Simulation summary

With HSE06+D3(BJ), we obtain for trigonal Te in #152 (+1.5% (10-10) biaxial strain) a calculated bandgap energy of 0.6 eV. Experiment gives unstrained Te (P3121) a band gap of 0.33 eV.